Formula & Space group & Functional & Result \\
\hline
AcPS$_{3}$Th & P2$_{1}$/m & r2SCAN & modulus of elasticity in shear 47 GPa; Young modulus 119 GPa \\
B$_{2}$FeMn$_{2}$Nb$_{2}$ & Pmmn & r2SCAN & magnetic moment per atom 0.00 μ_B/atom \\